orthorhombic NaHgReO4 (Cmcm, orthorhombic); r2SCAN+rVV10; conduction-band effective mass 2.70 m₀